Calculations on GaInO3 in #8 (-1.5% strain applied along the [010] axis) with PBE+D3 yield an elastic strain energy of 1.847 meV/atom and a tension-positive uniaxial stress of -3.181 GPa. Calculations on zinc-blende InP in F-43m (-2.25% uniaxial strain along [110], other dimensions held) with PET-OMat-S (machine-learned potential) yield an elastic strain energy of 4.562 meV/atom and a tension-positive uniaxial stress of -2.494 GPa. With PBE, we obtain for As2In3P in #156 (-2% strain applied along the [0001] axis) an elastic strain energy of 3.015 meV/atom and a tension-positive uniaxial stress of -1.657 GPa. With rigid-ion Morse (force field), we obtain for O4SiSn in #65 (+1.6% (001) biaxial strain) an elastic strain energy of 7.566 meV/atom and an avg. in-plane stress (+ = tension) of 7.341 GPa. With PBEsol, we obtain for RuNiGe2 in P21 (-1.6% biaxial strain in the (010) plane) an elastic strain energy of 5.926 meV/atom and an avg. in-plane stress (+ = tension) of -4.363 GPa. Calculations on AlSn3V12 in #47 (biaxially strained by +2.25% in the (100) plane, cell otherwise fixed) with PBE yield an elastic strain energy of 14.04 meV/atom and an avg. in-plane stress (+ = tension) of 6.844 GPa. With revPBE+D3(BJ), we obtain for β-tin nitride in #176 (-1% (0001) biaxial strain) an elastic strain energy of 2.021 meV/atom and an avg. in-plane stress (+ = tension) of -1.998 GPa. With PET-OMat-S+D3(BJ) (machine-learned potential), we obtain for MoO10V2W in #81 (-1% strain applied along the [100] axis) an elastic strain energy of 0.434 meV/atom and a tension-positive uniaxial stress of -1.087 GPa. With GFN1-xTB (tight binding), we obtain for ZrTi4V2N7 in R3m (+2% biaxial strain in the (0001) plane) an elastic strain energy of 11.60 meV/atom and an avg. in-plane stress (+ = tension) of 9.161 GPa. Calculations on C4HfNbTa2 in #65 (+1.5% strain applied along the [100] axis) with PET-OMat-S (machine-learned potential) yield an elastic strain energy of 3.325 meV/atom and a tension-positive uniaxial stress of 6.097 GPa. With RPBE, we obtain for magnesium silicon nitride in #156 (+0.5% (0001) biaxial strain) an elastic strain energy of 0.551 meV/atom and an avg. in-plane stress (+ = tension) of 1.695 GPa. Calculations on PtS8Sn3 in #166 (biaxially strained by +1.6% in the (0001) plane, cell otherwise fixed) with PET-OMAD-S (machine-learned potential) yield an elastic strain energy of 3.106 meV/atom and an avg. in-plane stress (+ = tension) of 1.350 GPa. Calculations on alpha-NaVO3 in C2/c (+0.5% biaxial strain in the (100) plane) with PBEsol yield an elastic strain energy of 0.040 meV/atom and an avg. in-plane stress (+ = tension) of 0.280 GPa. With PET-OMAD-S (machine-learned potential), we obtain for HfZrTi2Si8 in Cm (+2.4% biaxial strain in the (001) plane) an elastic strain energy of 14.87 meV/atom and an avg. in-plane stress (+ = tension) of 6.422 GPa. Calculations on MgHg3Zn2S6 in P3m1 (-0.75% uniaxial strain along [0001]) with MACE-MPA-0+D3(BJ) (machine-learned potential) yield an elastic strain energy of 0.293 meV/atom and a tension-positive uniaxial stress of -0.556 GPa. Calculations on Li2NbO6Ta in #5 (biaxially strained by +2% in the (100) plane, cell otherwise fixed) with SevenNet-0 (machine-learned potential) yield an elastic strain energy of 4.219 meV/atom and an avg. in-plane stress (+ = tension) of 2.613 GPa. With MACE-MPA-0 (machine-learned potential), we obtain for InO6Sr2V in #225 ([110], [001] shear strain component = +0.75%) an elastic strain energy of 0.138 meV/atom and a τ_shear of 0.448 GPa. Calculations on a two-dimensional crystal of tungsten diselenide (biaxial in-plane strain ε = -0.5%) with Stillinger-Weber (force field) yield an elastic strain energy of 0.761 meV/atom and an avg. in-plane σ2D (tension > 0) of -0.791 N/m. Calculations on B1 sodium iodide (+0.8% (110) biaxial strain) with PBEsol yield an elastic strain energy of 0.145 meV/atom and an avg. in-plane stress (+ = tension) of 0.245 GPa. With PET-MAD-S 1.6+D3(BJ) (machine-learned potential), we obtain for scheelite-type bismuth arsenate (-2% (001) biaxial strain) an elastic strain energy of 8.805 meV/atom and an avg. in-plane stress (+ = tension) of -5.527 GPa. With SevenNet-l3i5 (machine-learned potential), we obtain for FeNi2O3 in P-3m1 (+0.8% biaxial strain in the (10-10) plane) (remark: not the ground state) an elastic strain energy of 1.163 meV/atom and an avg. in-plane stress (+ = tension) of 2.357 GPa. With PBEsol, we obtain for GaInSeTe in #46 (uniaxial strain ∥ [100]: +2%, transverse dimensions constant) an elastic strain energy of 2.507 meV/atom and a tension-positive uniaxial stress of 1.490 GPa. Calculations on Ga5AlN6 in P31m (-0.75% biaxial strain in the (0001) plane) with GFN1-xTB (tight binding) yield an elastic strain energy of 0.966 meV/atom and an avg. in-plane stress (+ = tension) of -1.633 GPa. With rVV10, we obtain for C in R-3m (-1% uniaxial strain along [11-20]) an elastic strain energy of 2.873 meV/atom and a tension-positive uniaxial stress of -10.21 GPa.